We ran HSE06 hybrid DFT on trigonal In3Al3P2As4 (No. 156) (-1.5% biaxial strain in the (0001) plane) and found that its cell parameter a is 4.047 Å, its c-axis length is 20.40 Å, its density is 4.517 g cm⁻³, its average distance from each atom to its closest neighbor is 2.471 Å, its minimum first-shell coordination distance d_min of In is 2.554 Å and its maximum distance from In to its first-shell neighbors is 2.631 Å. When monoclinic Ge3Si4C3 (No. 8) (+0.5% biaxial strain in the (100) plane) is calculated with r2SCAN meta-GGA, the cell parameter a is 18.32 Å, the cell length b is 3.367 Å, the c-axis length is 4.829 Å, the density is 4.230 g cm⁻³, the average distance from each atom to its closest neighbor is 2.016 Å and the minimum first-shell coordination distance d_min of C is 1.897 Å. We ran DFT (PBEsol) on orthorhombic GaAl5As6 (No. 25) and found that its cell parameter a is 4.019 Å, its cell length b is 12.06 Å, its c-axis length is 5.668 Å, its density is 3.955 g cm⁻³, its average distance from each atom to its closest neighbor is 2.458 Å and its minimum first-shell coordination distance d_min of Al is 2.458 Å. We ran r2SCAN meta-GGA on tetragonal Pt5ZnP (No. 123) (at 10 GPa) and found that its cell parameter a is 3.844 Å, its c-axis length is 6.849 Å, its density is 17.58 g cm⁻³, its average distance from each atom to its closest neighbor is 2.490 Å, its minimum first-shell coordination distance d_min of Pt is 2.398 Å and its maximum distance from Pt to its first-shell neighbors is 2.767 Å.